DFT results

Sr₂CdO₃ [No. 44], +0.8% biaxial strain in the (001) plane
functional: hybrid DFT (HSE06)
remark: without LO-TO splitting
ω_max(Γ): 481 cm^-1